DFT results

gas-phase ligand-exchange reaction ReCl₅ + SiH₂I₂ → ReCl₄I + SiH₂ClI by ωB97X-D3(BJ) → reaction entropy change ΔS at 298 K and a pressure of 1 bar 13.5 J/(mol K), zero-point energy difference (products minus reactants) 0.3 kJ/mol
WOF₄ + SiHCl → WO(SiHClF)F₃ (insertion, gas phase) by ωB97X-D3(BJ) → reaction entropy change ΔS at 298 K and a pressure of 1 bar -151.0 J/(mol K), zero-point energy difference (products minus reactants) 10.4 kJ/mol
the gas-phase silylation AlCl3 + SiH2Cl2 → Al(SiHCl2)Cl2 + HCl by ωB97X-D3(BJ) → reaction entropy change ΔS at 298 K and a pressure of 1 bar 1.6 J/(mol K)
gas-phase reaction TaF5(PH3) → TaF5 + PH3 by PBE0-D3(BJ) (remark: not checked against measurements) → molar reaction entropy Δ_rS_m at 298 K and 1 bar 132 J/(mol K)
protolytic elimination of HBr from TaBr₄F + HF to form TaBr₃F₂ in the gas phase by ωB97X-D3(BJ) → reaction entropy change ΔS at 298 K and a pressure of 1 bar 1.2 J/(mol K), zero-point energy difference (products minus reactants) -4.8 kJ/mol
the gas-phase protolysis YCl3 + (CH3)2NNH2 → Y(CH3N(CH3)NH)Cl2 + HCl by ωB97X-D3(BJ) → reaction entropy change ΔS at 298 K and a pressure of 1 bar -24.3 J/(mol K), zero-point energy difference (products minus reactants) -14.1 kJ/mol
gas-phase protolysis Cu(acac)2 + (CH3)3CNH2 → Cu((CH3)3CNH)(acac) + Hacac, Hacac: acetylacetone (enol), acac: acetylacetonate by ωB97X-D3(BJ) → reaction entropy change ΔS at 298 K and a pressure of 1 bar 24.0 J/(mol K), zero-point energy difference (products minus reactants) -2.8 kJ/mol
protolytic elimination of HCl from PtHCl(CO)₂ + H₂ to form PtH₂(CO)₂ in the gas phase by ωB97X-D3(BJ) → reaction entropy change ΔS at 298 K and a pressure of 1 bar 21.4 J/(mol K), zero-point energy difference (products minus reactants) 6.3 kJ/mol
the gas-phase protolysis MoH(O)2Br + H2 → MoH2(O)2 + HBr by ωB97X-D3(BJ) → reaction entropy change ΔS at 298 K and a pressure of 1 bar 16.8 J/(mol K), zero-point energy difference (products minus reactants) 4.9 kJ/mol
protolytic elimination of HCl from MoCl₄ + H₂O₂ to form Mo(OOH)Cl₃ in the gas phase by ωB97X-D3(BJ) → reaction entropy change ΔS at 298 K and a pressure of 1 bar -6.3 J/(mol K), zero-point energy difference (products minus reactants) -8.4 kJ/mol
gas-phase reaction of SnCl₄ with CH₃C(O)OH to form Sn(CH₃C(O)O)Cl₃ by proton transfer and HCl elimination by ωB97X-D3(BJ) → reaction entropy change ΔS at 298 K and a pressure of 1 bar -13.4 J/(mol K), zero-point energy difference (products minus reactants) -11.9 kJ/mol
protolytic elimination of H₂ from GeH(OCH₃)₃ + CH₃OH to form Ge(OCH₃)₄ in the gas phase by ωB97X-D3(BJ) → reaction entropy change ΔS at 298 K and a pressure of 1 bar -55.7 J/(mol K), zero-point energy difference (products minus reactants) -18.3 kJ/mol
gas-phase ligand exchange MoHCp(CO)3 + Al(CH3)3 → Mo(CH3)Cp(CO)3 + AlH(CH3)2 by ωB97X-D3(BJ) → reaction entropy change ΔS at 298 K and a pressure of 1 bar -6.9 J/(mol K), zero-point energy difference (products minus reactants) 2.6 kJ/mol
gas-phase oxidative addition Rh(EtCp)(CO) + SiH2Cl2 → RhH(SiHCl2)(EtCp)(CO) by ωB97X-D3(BJ) → reaction entropy change ΔS at 298 K and a pressure of 1 bar -190.5 J/(mol K), zero-point energy difference (products minus reactants) 8.4 kJ/mol
gas-phase abstraction reaction of H atoms with TaI₅ to give TaI₄ and HI by ωB97X-D3(BJ) → reaction entropy change ΔS at 298 K and a pressure of 1 bar 50.5 J/(mol K)
gas-phase ligand-exchange reaction CrO₂Cl₂ + SiH(CH₃)₃ → CrH(O)₂Cl + SiCl(CH₃)₃ by ωB97X-D3(BJ) (remark: a species has a lower, rearranged form) → reaction entropy change ΔS at 298 K and a pressure of 1 bar 10.2 J/(mol K), zero-point energy difference (products minus reactants) -2.5 kJ/mol
Si(CH₃)₃(N(CH₃)₂) + GeH₄ → SiH(CH₃)₂(N(CH₃)₂) + GeH₃CH₃ (gas phase, ligand exchange) by ωB97X-D3(BJ) → reaction entropy change ΔS at 298 K and a pressure of 1 bar 22.2 J/(mol K), zero-point energy difference (products minus reactants) 3.6 kJ/mol
the gas-phase oxidative addition NbHCp2 + NH3 → NbH2(NH2)Cp2 by ωB97X-D3(BJ) → reaction entropy change ΔS at 298 K and a pressure of 1 bar -176.4 J/(mol K), zero-point energy difference (products minus reactants) 9.7 kJ/mol
gas-phase oxidative addition Mo(EtCp)2 + HCl → MoH(EtCp)2Cl by ωB97X-D3(BJ) → reaction entropy change ΔS at 298 K and a pressure of 1 bar -169.5 J/(mol K), zero-point energy difference (products minus reactants) 17.2 kJ/mol
gas-phase ligand exchange PtH2(MeCp)(CH3) + BH3 → PtH3(MeCp) + BH2CH3 by ωB97X-D3(BJ) → reaction entropy change ΔS at 298 K and a pressure of 1 bar 25.9 J/(mol K), zero-point energy difference (products minus reactants) 1.3 kJ/mol
gas-phase reaction of Ti(CH₃)Cl₃ with (CH₃)₂NNH₂ to form Ti(CH₃N(CH₃)NH)(CH₃)Cl₂ by proton transfer and HCl elimination by ωB97X-D3(BJ) → reaction entropy change ΔS at 298 K and a pressure of 1 bar -27.9 J/(mol K), zero-point energy difference (products minus reactants) -13.2 kJ/mol
gas-phase ligand-exchange reaction HfHCl₃ + BH₃ → HfH₂Cl₂ + BH₂Cl by ωB97X-D3(BJ) → reaction entropy change ΔS at 298 K and a pressure of 1 bar 18.9 J/(mol K), zero-point energy difference (products minus reactants) -1.2 kJ/mol
the gas-phase protolysis MgCp2 + CH3OH → Mg(CH3O)Cp + CpH by ωB97X-D3(BJ) → reaction entropy change ΔS at 298 K and a pressure of 1 bar 28.9 J/(mol K), zero-point energy difference (products minus reactants) -3.1 kJ/mol
HfF₄ + GeH₂ → Hf(GeH₂F)F₃ (insertion, gas phase) by ωB97X-D3(BJ) (remark: the bond is only partly broken in the product) → reaction entropy change ΔS at 298 K and a pressure of 1 bar -137.8 J/(mol K), zero-point energy difference (products minus reactants) 12.3 kJ/mol
formation of RuH(GeH₃)(CO)₃ from Ru(CO)₃ and GeH₄ by gas-phase oxidative addition by ωB97X-D3(BJ) → reaction entropy change ΔS at 298 K and a pressure of 1 bar -146.4 J/(mol K), zero-point energy difference (products minus reactants) 7.5 kJ/mol